Relaxed structures from a DFT study of these cases:
- a Si dangling bond (backed by two Si and one O) with added H near the interface of Hf0.5Zr0.5O2/SiO2 on Si(001)
- a Si dangling bond (backed by two Si and one O) near the interface of Hf0.5Zr0.5O2/SiO2 on Si(001)

They can include metastable forms and reference structures, such as a clean host or a free molecule. Learned potentials proposed many of the starting structures, and made any amorphous part.

A periodic cell (H5Hf17O130Si122Zr16, charge +1), relaxed in r2SCAN:
290
Lattice="10.8885 0 0 0 10.8885 0 1.0861 -0.355 38.0228" pbc="T T T"
O 2.851 2.738 0.169
O 8.288 8.137 0.219
Si 9.456 9.267 0.243
Si 4.036 3.859 0.277
Si 2.008 7.029 0.345
Si 1.585 1.74 0.401
Si 4.092 9.394 0.404
Si 7.187 6.974 0.486
Si 7.511 1.803 0.55
Si 9.178 3.59 0.592
Si 0.223 8.094 1.489
Si 2.813 0.062 1.601
Si 5.675 2.782 1.646
Si 8.481 0.023 1.705
Si 3.041 5.474 1.717
Si 5.62 8.203 1.734
Si 0.109 2.788 1.84
Si 8.294 5.385 1.791
Si 1.531 9.465 2.922
Si 4.275 1.372 2.968
Si 9.771 6.787 2.991
Si 7.021 9.582 3.038
Si 1.554 4.189 3.064
Si 4.335 6.825 3.136
Si 9.748 1.36 3.173
Si 6.914 4.111 3.16
Si 2.97 2.795 4.342
Si 10.912 10.618 4.286
Si 5.629 0.037 4.389
Si 0.21 5.507 4.447
Si 8.36 8.141 4.355
Si 2.899 8.202 4.402
Si 8.328 2.732 4.468
Si 5.639 5.484 4.536
H 1.105 0.367 5.262
Si 6.969 1.374 5.799
Si 4.262 4.11 5.83
Si 9.725 4.121 5.785
Si 7.037 6.838 5.827
Si 1.562 6.856 5.796
Si 9.657 9.44 5.836
Si 4.28 9.566 5.772
Si 1.809 1.606 5.992
Si 8.346 0.014 7.137
Si 3.016 0.037 7.247
Si 5.645 2.751 7.165
Si 11.068 2.786 7.195
Si 2.908 5.495 7.157
Si 8.392 5.473 7.188
Si 0.212 8.17 7.185
Si 5.652 8.21 7.157
Si 9.713 1.361 8.51
Si 7.005 4.104 8.527
Si 1.572 4.152 8.541
Si 4.293 6.828 8.52
Si 1.563 9.555 8.528
Si 7.023 9.559 8.534
Si 4.358 1.416 8.596
Si 9.746 6.827 8.569
Si 5.717 0.039 9.924
Si 11.058 -0.003 9.871
Si 8.349 2.724 9.882
Si 2.96 2.808 9.883
Si 5.65 5.465 9.892
Si 11.096 5.47 9.929
Si 2.95 8.201 9.883
Si 8.368 8.194 9.91
Si 1.564 1.4 11.113
Si 9.685 4.099 11.233
Si 4.353 9.553 11.233
Si 7.042 1.379 11.335
Si 4.323 4.129 11.315
Si 1.588 6.846 11.255
Si 6.99 6.832 11.258
Si 9.704 9.553 11.306
Si 2.969 0.102 12.44
Si 11.062 2.673 12.474
Si 2.967 5.538 12.643
Si 8.338 5.475 12.614
Si 11.111 8.193 12.619
Si 8.337 -0.021 12.742
Si 5.683 2.748 12.699
Si 5.681 8.2 12.666
Si 1.533 4.06 13.747
Si 1.67 9.626 13.785
Si 4.284 1.327 13.968
Si 9.791 1.341 13.974
Si 9.734 6.83 13.968
Si 7.014 4.138 14.076
Si 4.255 6.94 14.084
Si 7.001 9.499 14.193
Si 2.631 2.536 15.104
Si 10.944 5.203 15.113
Si 0.562 0.2 15.21
Si 8.73 2.983 15.236
Si 3.279 8.79 15.263
Si 5.096 10.418 15.283
Si 5.844 5.785 15.355
Si 8.242 7.864 15.497
O 1.574 1.408 15.638
O 9.851 4.1 15.708
O 7.06 6.783 15.793
H 0.855 5.837 16.182
O 3.065 3.352 16.434
O 8.179 2.204 16.557
O 11.205 10.261 16.603
H 5.375 -0.033 16.68
O 2.487 8.658 16.718
O 5.088 5.445 16.753
O 8.917 8.128 16.97
Si 1.288 9.373 17.581
O 6.48 3.603 17.89
Si 2.587 3.399 17.986
O 10.024 5.934 17.983
Si 7.85 2.753 18.051
O 1.062 3.996 18.078
Si 5.303 4.681 18.158
Si 9.783 7.522 18.22
O 11.225 8.257 18.256
O 9.222 3.501 18.531
O 2.668 1.912 18.585
O 3.821 4.227 18.666
Si 10.501 4.524 18.657
O 1.982 10.273 18.726
O 7.412 1.558 19.015
O 5.929 5.612 19.321
Si 2.072 0.778 19.558
O 8.99 7.752 19.638
O 11.455 1.281 19.918
O 6.641 10.113 20
O 10.748 4.797 20.22
Si 7.516 0.579 20.287
O 9.116 0.284 20.432
Si 6.382 5.239 20.836
O 2.945 0.61 20.899
Si 10.374 1.047 21.073
O 7.836 4.596 21.086
Si 9.206 8.032 21.231
Hf 5.996 8.842 21.344
O 5.302 4.185 21.471
O 6.37 6.713 21.53
O 10.405 8.984 21.534
O 7.085 1.234 21.688
O 3.275 5.775 21.703
Zr 9.736 4.5 21.838
O 10.026 2.438 21.902
O 4.145 8.26 21.933
O 9.348 6.639 22.104
O 7.873 8.63 22.054
O 2.87 3.16 22.198
Si 3.908 4.382 22.234
O 1.551 7.689 22.188
O 11.004 0.299 22.369
Si 3.023 7.197 22.415
O 5.392 10.312 22.611
Hf 3.163 1.062 22.815
Zr 0.683 9.24 23.139
O 11.316 4.818 23.172
O 2.571 9.99 23.308
Zr 7.598 6.673 23.373
Hf 6.587 0.877 23.581
O 4.906 1.973 23.62
O 1.596 1.83 23.761
O 3.851 4.611 23.893
O 6.472 5.041 23.852
Hf 10.435 1.563 23.978
O 8.416 1.994 24.035
O 8.87 4.894 23.961
O 3.344 7.212 24.088
O 5.88 7.64 24.093
Hf 1.858 3.84 24.209
Zr 4.431 9.219 24.166
O 11.482 7.844 24.716
Zr 10.441 6.034 24.787
O 8.74 7.482 24.842
O 10.626 10.648 24.79
O 6.254 10.167 24.924
Hf 5.042 5.949 25.024
O 3.717 0.343 25.106
Zr 7.524 3.637 25.063
O 10.993 3.096 25.294
O 1.404 5.484 25.51
O 6.588 1.694 25.59
Zr 4.547 2.23 25.791
O 2.702 3.028 25.95
O 5.595 4.047 25.969
Hf 2.153 7.329 26.062
O 3.711 8.774 26.085
O 6.716 6.283 26.361
O 3.775 6.054 26.565
O 8.628 9.755 26.589
O 9.789 5.998 26.666
Zr 6.824 -0.247 26.81
Hf 8.305 7.592 26.844
Hf 10.53 10.451 26.835
O 1.459 0.796 26.918
O 1.265 9.128 26.928
O 8 3.752 26.972
Zr 3.024 10.482 26.964
O 9.933 1.48 27.107
Hf 0.92 2.734 27.194
O 4.718 0.88 27.405
O 6.519 8.791 27.624
Zr 6.495 4.929 27.94
O 1.882 6.87 28.102
O 9.955 7.922 28.114
O 7.29 1.133 28.248
O 10.392 3.925 28.269
O 2.238 3.756 28.39
Hf 8.878 2.51 28.459
O 4.899 3.638 28.473
Zr 3.347 5.47 28.547
O 8.02 6.176 28.612
Hf 9.951 5.863 28.826
O 5.205 6.396 28.921
O 2.768 9.7 28.949
O 10.603 10.338 28.933
Zr 11.707 8.516 29.052
Zr 5.608 1.876 29.263
O 0.898 1.864 29.435
O 7.286 3.465 29.475
Hf 5.775 8.322 29.457
O 5.407 10.456 29.715
O 3.726 1.49 29.962
O 11.066 6.929 30.21
Hf 2.345 2.946 30.276
O 9.241 1.876 30.358
O 2.906 5.085 30.45
O 7.379 8.192 30.46
Hf 3.606 10.351 30.588
Zr 10.876 0.487 30.667
O 9.533 4.674 30.811
O 4.413 8.46 30.973
O 0.903 9.362 30.978
O 5.832 2.509 31.33
Zr 7.908 3.246 31.483
O 1.969 0.861 31.687
O 1.036 3.682 31.72
Si 10.566 4.506 32.03
Si 7.703 8.415 32.023
O 3.482 3.355 32.161
O 7.074 4.959 32.16
Hf 11.154 7.859 32.213
O 2.388 7.214 32.337
O 9.165 7.864 32.306
O 9.874 0.113 32.395
O 7.451 9.967 32.384
Zr 2.503 5.176 32.538
Si 4.823 2.596 32.604
O 7.786 1.716 32.745
O 11.21 5.813 32.714
O 3.219 9.838 32.779
O 6.497 7.611 32.86
Si 8.392 0.251 33.015
O 4.273 1.117 33.013
O 4.728 5.952 33.046
Hf 4.057 7.955 33.023
Si 2.759 0.475 33.074
O 9.758 3.595 33.149
Si 6.374 5.958 33.182
O 5.431 3.33 33.935
O 11.213 8.706 34.018
O 1.932 0.778 34.399
O 2.417 5.207 34.511
O 8.234 0.057 34.642
O 7.187 5.842 34.599
Si 9.979 3.439 34.799
O 3.412 7.63 34.899
O 11.502 2.885 35.159
O 9.267 7.464 35.345
O 8.793 2.506 35.351
O 3.48 2.553 35.437
O 9.635 4.907 35.377
Si 10.764 8.137 35.442
Si 1.951 1.961 35.513
Si 5.106 2.811 35.454
Si 2.446 6.468 35.517
Si 7.801 1.248 35.637
O 6.191 1.588 35.626
Si 8.488 6.059 35.551
O 11.835 6.997 35.863
O 5.434 3.82 36.705
O 10.795 9.237 36.681
O 1.855 1.278 36.991
O 2.903 5.877 36.972
O 8.147 0.787 37.147
O 7.865 5.997 37.06
H 5.825 9.618 37.221
H 10.771 3.664 37.297
O 4.085 7.91 37.969

A periodic cell (H5Hf17O130Si122Zr16, charge +1), relaxed in r2SCAN:
290
Lattice="10.8885 0 0 0 10.8885 0 1.0861 -0.355 38.0228" pbc="T T T"
O 2.858 2.734 0.155
O 8.327 8.118 0.211
Si 9.47 9.275 0.244
Si 4.038 3.86 0.269
Si 1.596 1.731 0.397
Si 2.016 7.052 0.359
Si 4.118 9.394 0.401
Si 7.518 1.805 0.549
Si 7.212 6.97 0.482
Si 9.192 3.585 0.586
Si 0.253 8.153 1.523
Si 2.839 0.057 1.597
Si 5.684 2.79 1.639
Si 8.496 0.029 1.698
Si 3.04 5.468 1.707
Si 5.646 8.198 1.727
Si 0.106 2.762 1.835
Si 8.318 5.386 1.787
Si 4.283 1.383 2.96
Si 1.571 4.153 3.044
Si 9.796 6.8 2.979
Si 1.541 9.536 2.979
Si 7.049 9.578 3.028
Si 4.357 6.808 3.113
Si 9.788 1.303 3.183
Si 6.936 4.108 3.15
Si 5.65 0.037 4.364
Si 2.941 2.746 4.36
Si 8.357 2.712 4.435
Si 0.218 5.475 4.41
Si 2.924 8.195 4.365
Si 8.415 8.171 4.354
Si 5.656 5.474 4.526
Si 0.267 10.842 4.474
Si 1.594 6.813 5.737
Si 4.311 9.541 5.739
Si 1.602 1.388 5.768
Si 6.995 1.365 5.779
Si 4.265 4.081 5.792
Si 9.739 4.1 5.771
Si 7.07 6.845 5.796
Si 9.747 9.509 5.78
Si 8.366 -0.01 7.117
Si 3.003 0.072 7.118
Si 0.228 2.747 7.131
Si 5.651 2.738 7.135
Si 2.925 5.469 7.129
Si 11.085 8.101 7.1
Si 5.676 8.197 7.135
Si 8.4 5.463 7.164
Si 1.79 9.333 8.286
Si 4.335 1.402 8.542
Si 9.669 1.426 8.462
Si 1.565 4.133 8.497
Si 6.995 4.105 8.502
Si 4.325 6.794 8.486
Si 7.026 9.557 8.514
Si 9.749 6.815 8.555
H 0.64 9.964 9.198
Si 2.966 2.815 9.839
Si 5.701 0.039 9.885
Si 8.321 2.746 9.878
Si 11.098 5.448 9.9
Si 5.658 5.453 9.882
Si 3.005 8.143 9.891
Si 8.362 8.192 9.89
Si 10.842 0.208 10.07
Si 1.608 1.429 11.131
Si 9.679 4.102 11.222
Si 1.567 6.834 11.235
Si 4.366 9.555 11.22
Si 7.012 1.382 11.317
Si 4.314 4.127 11.3
Si 6.99 6.829 11.251
Si 9.624 9.539 11.366
Si 2.971 0.08 12.444
Si 11.048 2.678 12.477
Si 2.955 5.538 12.63
Si 8.334 5.474 12.611
Si 11.105 8.192 12.612
Si 5.665 2.748 12.692
Si 5.677 8.197 12.663
Si 8.276 -0.007 12.774
Si 1.525 4.066 13.748
Si 1.658 9.619 13.785
Si 4.273 1.324 13.969
Si 9.774 1.339 13.973
Si 9.724 6.833 13.965
Si 7.004 4.134 14.068
Si 4.246 6.936 14.077
Si 6.969 9.495 14.217
Si 2.617 2.534 15.101
Si 10.933 5.207 15.114
Si 0.546 0.195 15.208
Si 8.72 2.985 15.236
Si 3.263 8.779 15.265
Si 5.067 10.415 15.299
Si 5.835 5.778 15.351
Si 8.232 7.862 15.5
O 1.553 1.409 15.627
O 9.839 4.105 15.702
O 7.055 6.772 15.785
H 0.849 5.838 16.181
O 3.054 3.345 16.431
O 8.173 2.202 16.555
O 11.195 10.256 16.599
H 5.339 -0.033 16.696
O 5.078 5.443 16.748
O 2.467 8.644 16.715
O 8.907 8.124 16.971
Si 1.276 9.369 17.583
O 6.473 3.603 17.878
Si 2.578 3.396 17.985
O 10.018 5.932 17.979
Si 7.842 2.752 18.051
O 1.054 3.995 18.073
Si 5.297 4.68 18.155
Si 9.772 7.518 18.224
O 11.211 8.257 18.259
O 9.216 3.499 18.524
O 2.659 1.909 18.582
O 3.814 4.224 18.66
Si 10.494 4.523 18.659
O 1.977 10.272 18.718
O 7.401 1.558 19.012
O 5.925 5.609 19.316
Si 2.067 0.774 19.56
O 8.977 7.75 19.638
O 11.449 1.275 19.917
O 6.634 10.113 19.998
O 10.742 4.798 20.219
Si 7.509 0.578 20.287
O 9.109 0.285 20.423
Si 6.38 5.24 20.834
O 2.941 0.606 20.897
Si 10.366 1.046 21.072
O 7.834 4.594 21.077
Si 9.2 8.034 21.231
Hf 5.992 8.844 21.349
O 5.299 4.188 21.467
O 6.372 6.716 21.524
O 10.405 8.982 21.524
O 7.081 1.233 21.687
O 3.271 5.775 21.699
Zr 9.731 4.5 21.842
O 10.02 2.439 21.897
O 4.14 8.26 21.923
O 9.342 6.64 22.101
O 7.871 8.636 22.056
O 2.871 3.158 22.194
Si 3.905 4.383 22.233
O 1.547 7.689 22.185
O 10.989 0.296 22.369
Si 3.019 7.197 22.411
O 5.383 10.317 22.611
Hf 3.164 1.062 22.816
Zr 0.679 9.239 23.137
O 11.314 4.817 23.169
O 2.565 9.989 23.305
Zr 7.595 6.678 23.375
Hf 6.584 0.877 23.583
O 4.905 1.976 23.62
O 1.592 1.828 23.754
O 6.469 5.045 23.846
O 3.848 4.613 23.89
Hf 10.432 1.562 23.981
O 8.413 1.995 24.032
O 8.867 4.895 23.957
O 3.342 7.215 24.084
O 5.877 7.644 24.086
Hf 1.855 3.839 24.207
Zr 4.425 9.222 24.167
O 11.48 7.844 24.713
Zr 10.439 6.034 24.787
O 8.74 7.484 24.841
O 10.625 10.647 24.79
O 6.252 10.168 24.923
Hf 5.039 5.951 25.021
O 3.715 0.343 25.1
Zr 7.519 3.639 25.061
O 10.993 3.096 25.292
O 1.403 5.484 25.506
O 6.586 1.695 25.588
Zr 4.546 2.23 25.794
O 2.7 3.027 25.946
O 5.592 4.049 25.962
Hf 2.151 7.329 26.062
O 3.71 8.774 26.084
O 6.715 6.283 26.354
O 3.774 6.055 26.562
O 8.626 9.756 26.588
O 9.789 5.999 26.665
Zr 6.821 -0.248 26.812
Hf 8.304 7.594 26.845
Hf 10.528 10.45 26.837
O 1.458 0.796 26.914
O 1.264 9.128 26.926
O 7.999 3.754 26.967
Zr 3.021 10.481 26.965
O 9.933 1.481 27.104
Hf 0.92 2.734 27.196
O 4.718 0.876 27.401
O 6.519 8.789 27.622
Zr 6.494 4.93 27.937
O 1.883 6.872 28.101
O 9.954 7.924 28.113
O 7.29 1.135 28.244
O 10.391 3.927 28.266
O 2.24 3.758 28.388
Hf 8.878 2.511 28.456
O 4.901 3.636 28.465
Zr 3.347 5.472 28.549
O 8.019 6.178 28.608
Hf 9.95 5.864 28.827
O 5.206 6.395 28.918
O 2.767 9.702 28.948
O 10.603 10.34 28.931
Zr 11.706 8.517 29.053
Zr 5.61 1.878 29.263
O 0.9 1.867 29.429
O 7.287 3.469 29.471
Hf 5.776 8.322 29.458
O 5.41 10.456 29.711
O 3.728 1.492 29.957
O 11.068 6.929 30.207
Hf 2.346 2.948 30.276
O 9.244 1.88 30.354
O 2.908 5.085 30.449
O 7.38 8.193 30.458
Hf 3.609 10.352 30.587
Zr 10.878 0.489 30.666
O 9.536 4.678 30.807
O 4.413 8.461 30.97
O 0.901 9.363 30.977
O 5.832 2.514 31.324
Zr 7.909 3.25 31.483
O 1.97 0.863 31.681
O 1.037 3.683 31.718
Si 10.568 4.508 32.028
Si 7.705 8.415 32.023
O 3.483 3.355 32.159
O 7.074 4.962 32.156
Hf 11.157 7.861 32.217
O 2.39 7.214 32.337
O 9.167 7.862 32.301
O 9.875 0.118 32.391
O 7.455 9.967 32.381
Zr 2.506 5.176 32.546
Si 4.825 2.597 32.6
O 7.784 1.716 32.736
O 11.214 5.813 32.713
O 3.217 9.838 32.773
O 6.498 7.613 32.858
Si 8.393 0.253 33.013
O 4.276 1.115 33.001
O 4.73 5.954 33.046
Hf 4.058 7.956 33.026
Si 2.76 0.476 33.069
O 9.757 3.595 33.143
Si 6.376 5.959 33.182
O 5.435 3.329 33.929
O 11.209 8.717 34.013
O 1.933 0.779 34.392
O 2.424 5.213 34.516
O 8.237 0.062 34.638
O 7.19 5.843 34.596
Si 9.981 3.441 34.796
O 3.412 7.636 34.9
O 11.505 2.885 35.151
O 8.793 2.512 35.343
O 9.264 7.472 35.337
O 3.482 2.554 35.423
O 9.642 4.913 35.366
Si 10.761 8.146 35.44
Si 1.955 1.96 35.51
Si 5.108 2.812 35.45
Si 8.493 6.063 35.548
Si 2.443 6.476 35.523
Si 7.804 1.252 35.636
O 6.193 1.589 35.62
O 11.828 7 35.848
O 5.436 3.824 36.697
O 10.803 9.244 36.678
O 1.866 1.273 36.983
O 2.885 5.9 36.987
O 8.152 0.791 37.143
O 7.877 5.997 37.057
H 5.856 9.612 37.218
H 10.775 3.665 37.289
O 4.12 7.903 37.963

A periodic cell (H5Hf17O130Si122Zr16, charge +1), relaxed in r2SCAN:
290
Lattice="10.8885 0 0 0 10.8885 0 1.0861 -0.355 38.0228" pbc="T T T"
O 2.855 2.749 0.153
O 8.325 8.14 0.21
Si 9.477 9.286 0.241
Si 4.033 3.877 0.264
Si 1.587 1.752 0.39
Si 2.017 7.06 0.36
Si 4.117 9.406 0.396
Si 7.521 1.818 0.545
Si 7.211 6.991 0.477
Si 9.195 3.597 0.586
Si 0.256 8.164 1.526
Si 2.814 0.064 1.574
Si 5.683 2.803 1.626
Si 8.499 0.041 1.692
Si 3.041 5.48 1.712
Si 5.645 8.215 1.73
Si 0.11 2.783 1.844
Si 8.326 5.409 1.776
Si 4.241 1.409 2.919
Si 9.796 6.818 2.986
Si 1.543 9.544 2.985
Si 7.053 9.598 3.027
Si 6.93 4.137 3.13
Si 1.566 4.181 3.059
Si 4.356 6.824 3.117
Si 9.801 1.298 3.178
Si 5.57 0.028 4.305
Si 2.933 2.76 4.362
Si 8.406 2.766 4.395
Si 0.228 5.515 4.433
Si 2.929 8.205 4.381
Si 8.406 8.18 4.364
Si 0.284 -0.03 4.488
Si 5.658 5.49 4.527
Si 6.778 1.596 5.557
Si 1.633 1.386 5.787
Si 4.244 4.118 5.791
Si 9.76 4.121 5.788
Si 1.598 6.849 5.782
Si 7.077 6.845 5.806
Si 9.813 9.453 5.776
Si 4.296 9.558 5.771
H 7.52 0.482 6.413
Si 0.25 2.748 7.129
Si 2.925 5.489 7.148
Si 5.683 8.196 7.138
Si 2.965 0.028 7.167
Si 5.605 2.794 7.172
Si 8.413 5.468 7.174
Si 0.256 8.139 7.188
Si 8.604 10.677 7.351
Si 4.332 1.373 8.539
Si 9.784 1.413 8.535
Si 1.591 4.122 8.512
Si 7.029 4.102 8.515
Si 4.317 6.819 8.508
Si 1.599 9.534 8.518
Si 9.773 6.804 8.56
Si 7.031 9.486 8.588
Si 5.719 0.036 9.9
Si 11.097 -0.025 9.872
Si 8.357 2.719 9.887
Si 2.983 2.786 9.86
Si 11.124 5.44 9.912
Si 5.669 5.452 9.885
Si 8.405 8.141 9.943
Si 2.976 8.185 9.88
Si 1.596 1.387 11.112
Si 9.707 4.087 11.229
Si 1.609 6.824 11.242
Si 4.377 9.538 11.225
Si 7.05 1.363 11.324
Si 4.341 4.108 11.301
Si 7.007 6.797 11.275
Si 9.731 9.538 11.307
Si 2.995 0.085 12.438
Si 11.082 2.655 12.467
Si 8.361 5.449 12.625
Si 2.986 5.519 12.632
Si 11.137 8.172 12.614
Si 8.351 -0.037 12.732
Si 5.699 2.734 12.694
Si 5.701 8.186 12.663
Si 1.552 4.044 13.739
Si 1.694 9.607 13.781
Si 4.304 1.312 13.969
Si 9.807 1.324 13.964
Si 9.757 6.815 13.967
Si 7.031 4.115 14.08
Si 4.273 6.924 14.076
Si 7.022 9.483 14.189
Si 2.646 2.522 15.099
Si 10.965 5.184 15.11
Si 0.58 0.181 15.201
Si 8.751 2.962 15.237
Si 5.861 5.771 15.35
Si 3.3 8.774 15.262
Si 5.118 10.402 15.282
Si 8.262 7.85 15.492
O 1.588 1.394 15.628
O 9.872 4.081 15.702
O 7.08 6.767 15.784
H 0.879 5.814 16.18
O 3.075 3.34 16.429
O 8.206 2.183 16.56
O 11.224 10.245 16.595
H 5.401 -0.049 16.678
O 5.1 5.441 16.747
O 2.508 8.648 16.718
O 8.934 8.118 16.966
Si 1.305 9.362 17.579
O 6.502 3.602 17.866
Si 7.867 2.746 18.048
Si 2.602 3.389 17.982
O 10.04 5.925 17.976
O 1.079 3.989 18.078
Si 5.321 4.672 18.149
Si 9.799 7.512 18.217
O 11.242 8.245 18.251
O 9.239 3.493 18.529
O 2.68 1.901 18.58
O 3.841 4.213 18.658
Si 10.517 4.518 18.657
O 1.993 10.265 18.724
O 7.415 1.562 19.018
O 5.947 5.6 19.314
Si 2.083 0.77 19.557
O 9.006 7.747 19.633
O 0.578 1.275 19.914
O 6.649 10.114 19.998
O 10.76 4.796 20.218
Si 7.525 0.579 20.287
O 9.124 0.285 20.426
Si 6.392 5.237 20.834
O 2.954 0.606 20.899
Si 10.384 1.047 21.07
O 7.846 4.595 21.086
Si 9.217 8.032 21.226
Hf 6.004 8.843 21.343
O 5.31 4.186 21.469
O 6.378 6.713 21.523
O 10.415 8.985 21.528
O 7.095 1.233 21.688
O 3.283 5.776 21.7
Zr 9.746 4.5 21.837
O 10.035 2.439 21.896
O 4.152 8.262 21.926
O 7.883 8.63 22.047
O 9.359 6.639 22.101
O 2.878 3.161 22.195
Si 3.916 4.383 22.233
O 1.558 7.69 22.185
O 11.011 0.299 22.367
Si 3.031 7.198 22.411
O 5.4 10.314 22.61
Hf 3.172 1.064 22.815
Zr 0.691 9.241 23.137
O 11.325 4.82 23.17
O 2.578 9.99 23.306
Zr 7.607 6.676 23.368
Hf 6.595 0.879 23.581
O 4.915 1.976 23.617
O 1.603 1.833 23.758
O 6.48 5.046 23.849
O 3.859 4.613 23.891
Hf 10.443 1.565 23.976
O 8.424 1.997 24.032
O 8.878 4.896 23.957
O 3.353 7.215 24.085
O 5.888 7.644 24.085
Hf 1.865 3.842 24.208
Zr 4.438 9.222 24.164
O 11.49 7.847 24.714
Zr 10.449 6.038 24.785
O 8.746 7.485 24.838
O 10.633 10.651 24.788
O 6.26 10.171 24.924
Hf 5.049 5.953 25.021
O 3.723 0.348 25.101
Zr 7.531 3.641 25.06
O 11.001 3.099 25.292
O 1.411 5.487 25.508
O 6.595 1.698 25.588
Zr 4.554 2.235 25.789
O 2.709 3.032 25.949
O 5.602 4.052 25.965
Hf 2.16 7.333 26.061
O 3.718 8.778 26.082
O 6.721 6.29 26.357
O 3.783 6.059 26.562
O 8.633 9.761 26.586
O 9.796 6.004 26.664
Zr 6.83 -0.241 26.811
Hf 8.312 7.598 26.841
Hf 10.536 10.456 26.834
O 1.465 0.802 26.915
O 1.272 9.134 26.925
O 8.007 3.76 26.968
Zr 3.03 10.487 26.961
O 9.939 1.486 27.105
Hf 0.927 2.739 27.194
O 4.724 0.885 27.401
O 6.526 8.797 27.622
Zr 6.501 4.936 27.937
O 1.89 6.877 28.1
O 9.962 7.929 28.11
O 7.296 1.14 28.246
O 10.398 3.933 28.266
O 2.244 3.764 28.389
Hf 8.884 2.517 28.455
O 4.905 3.646 28.468
Zr 3.354 5.476 28.549
O 8.026 6.184 28.608
Hf 9.958 5.87 28.824
O 5.212 6.402 28.92
O 2.775 9.707 28.946
O 10.609 10.345 28.93
Zr 11.714 8.523 29.05
Zr 5.614 1.884 29.261
O 0.904 1.873 29.43
O 7.292 3.475 29.47
Hf 5.781 8.329 29.456
O 5.413 10.463 29.712
O 3.732 1.499 29.958
O 11.073 6.937 30.207
Hf 2.35 2.955 30.275
O 9.248 1.887 30.355
O 2.912 5.093 30.45
O 7.386 8.202 30.457
Hf 3.612 10.359 30.585
Zr 10.882 0.496 30.664
O 9.54 4.686 30.805
O 4.418 8.469 30.972
O 0.909 9.37 30.976
O 5.836 2.521 31.324
Zr 7.913 3.258 31.48
O 1.974 0.87 31.681
O 1.04 3.691 31.719
Si 10.571 4.517 32.025
Si 7.709 8.424 32.021
O 3.485 3.363 32.16
O 7.078 4.97 32.155
Hf 11.161 7.869 32.212
O 2.393 7.222 32.338
O 9.171 7.871 32.302
O 9.878 0.124 32.391
O 7.458 9.976 32.381
Zr 2.509 5.184 32.544
Si 4.828 2.604 32.599
O 7.789 1.726 32.737
O 11.217 5.822 32.712
O 3.221 9.847 32.776
O 6.502 7.621 32.857
Si 8.397 0.262 33.011
O 4.279 1.124 33.005
O 4.733 5.962 33.045
Hf 4.061 7.965 33.025
Si 2.763 0.485 33.069
O 9.757 3.608 33.142
Si 6.38 5.968 33.179
O 5.438 3.339 33.927
O 11.215 8.725 34.011
O 1.934 0.791 34.392
O 2.429 5.221 34.517
O 8.239 0.073 34.637
O 7.193 5.854 34.595
Si 9.981 3.455 34.793
O 3.417 7.643 34.901
O 11.506 2.901 35.145
O 8.794 2.524 35.344
O 9.269 7.484 35.338
O 3.483 2.565 35.424
Si 5.109 2.824 35.447
O 9.642 4.925 35.369
Si 10.767 8.156 35.437
Si 1.954 1.976 35.503
Si 8.495 6.077 35.545
Si 2.447 6.484 35.522
Si 7.806 1.263 35.634
O 6.196 1.602 35.625
O 11.832 7.008 35.848
O 5.433 3.84 36.693
O 10.812 9.254 36.676
O 1.853 1.297 36.981
O 2.885 5.907 36.989
O 8.158 0.801 37.141
O 7.876 6.015 37.055
H 5.856 9.621 37.212
H 10.787 3.67 37.291
O 4.125 7.908 37.963
